formula & system & functional & remark & C_Q (e²qQ/h) of ¹⁷O [MHz] \\
\hline
amorphous Ga2O3 & O atom (bonded to 4 Ga; 2.42 Å from the defect) at interstitial H (charge -1; as a hydroxyl; nearest metals Ga at 2.3 Å, Ga at 2.5 Å, Ga at 2.7 Å, Ga at 2.8 Å and Ga at 3.0 Å) & HSE06 on r²SCAN geometries & such values missed their lab check; a learned potential made the glass; metals trap two of the electrons; includes a lasting rearrangement of the glass & 1.96 \\
amorphous In-Zn mixed oxide with a molar In-to-Zn ratio of 1:2 & O atom (bonded to 2 In and 2 Zn; 3.93 Å from the defect) at an O vacancy holding one H (charge +1; as H on metal; the missing O was bonded to 1 In and 3 Zn; nearest metals Zn at 1.9 Å, Zn at 2.0 Å, In at 2.3 Å, Zn at 2.6 Å and Zn at 3.4 Å) & LAK on r²SCAN geometries & such values missed their lab check; a learned potential made the glass & 2.29 \\
low-density a-InGaZnO$_4$ model with ρ = 5.24 g·cm⁻³ & O atom (bonded to 1 In and 2 Ga; to 1 In, 1 Ga and 1 Zn without the defect; 2.75 Å from the defect) at an O vacancy with one H 2.5 Å away (charge -1; as H on metal; the missing O was bonded to 1 In and 2 Zn; the metals nearest to the vacant site are Zn at 1.2 Å, In at 1.9 Å, Zn at 2.8 Å, Ga at 3.1 Å and Ga at 3.4 Å) & LAK on r²SCAN geometries & such values missed their lab check; a learned potential made the glass; metals trap two of the electrons, and in HSE06 such forms are almost never as stable as charge +1 & 3.56 \\
amorphous In-Ga mixed oxide with a molar In-to-Ga ratio of 1:1 & O atom (bonded to 1 In and 2 Ga; 2.74 Å from the defect) at interstitial H (charge -1; as a hydroxyl; nearest metals Ga at 2.4 Å, In at 2.5 Å, In at 2.6 Å, Ga at 2.6 Å and Ga at 2.8 Å) & HSE06 on r²SCAN geometries & such values missed their lab check; a learned potential made the glass; it may ionize in a larger cell; metals trap two of the electrons, and in HSE06 such forms are almost never as stable as charge +1; includes a lasting rearrangement of the glass & 5.01 \\